Computed values

At the DFT-LDA level, ZrPtSe₂Te₂ in #156 shows a ΔHf of -0.76 eV atom⁻¹.
At the EAM (force field) level, Au₃Ag in #25 (under 4.5 GPa pressure) (remark: without LO-TO splitting) shows a top zone-centre optical mode of 162 cm-1.
According to r²SCAN+rVV10, La₂Ni₂O₃N in #69 (remark: doubtful: the cell and its end members may not have kept one structure) has a formation energy referenced to the P4/mmm phases of LaNiO₂ and LaNiN₂ of -41.38 meV/atom.
At the HISS level, LaNiO₄ in #2 (+1% uniaxial strain parallel to [001]) (remark: doubtful) shows a calculated bandgap energy of 3.25 eV.